ordered Sn₀.₂₅Si₀.₂₅Ge₀.₅ (Cm) by LDA -> alloy formation enthalpy from the P63mc parent compounds SiGe and SnGe 12.20 meV per atom